Calculated properties

DFT (r2SCAN) predicts that Ti3CoTe in P21/m has a theoretical E_g (with SOC) of 0.00 eV. DFT (r2SCAN) gives Nb4GeC3 in P63/mmc a ρλ along the worst axis of 17.0 ×10⁻¹⁶ Ω m². DFT (r2SCAN) predicts that VFe3Al2 in Cmmm has a mean Bader atomic volume of vanadium of 9.7 Å^3, a mean Bader atomic volume of iron of 16.3 Å^3 and a mean Bader atomic volume of aluminum of 6.6 Å^3. DFT (r2SCAN) predicts that GdScS3 in Pnma has a site-averaged Gd spin moment (incl. induced contributions) of 7 μB. DFT (r2SCAN) predicts that YNi4Au in F-43m has an interband ε_2 at 0.5 eV of 61, an interband ε_2 at 0.75 eV of 46, an interband ε_2 at 1 eV of 52, an interband ε_2 at 1.25 eV of 41, an interband ε_2 at 1.5 eV of 39 and an interband ε_2 at 2 eV of 24. r2SCAN+rVV10 gives KCePuS4 in Imma a plasma frequency of 0.20 eV, a v_F,rms of 0.14 ×10⁵ m/s, a figure of merit ρ_0λ of 219 ×10⁻¹⁶ Ω m², a minimum plasma frequency of 0.12 eV, an ω_p,max of 0.29 eV and a ρλ along the most favorable axis of 123 ×10⁻¹⁶ Ω m². r2SCAN+U gives Cr3Ti(PO4)6 in P1 a single-crystal elastic constant C44 of 46.4 GPa, a single-crystal elastic constant C55 of 44.2 GPa, a single-crystal elastic constant C66 of 64.1 GPa, a single-crystal elastic constant C14 of -3.1 GPa, a single-crystal elastic constant C15 of 4.2 GPa and a single-crystal elastic constant C16 of -2.2 GPa. DFT (r2SCAN) predicts that Ba2(HF)3(AsF6)(BF4)2F in P63/mmc has an average net Bader charge per Ba atom of 1.82 e, an average net Bader charge per B atom of 2.52 e, an average net Bader charge per As atom of 3.29 e, an average net Bader charge per H atom of 0.76 e and an average net Bader charge per F atom of -0.79 e.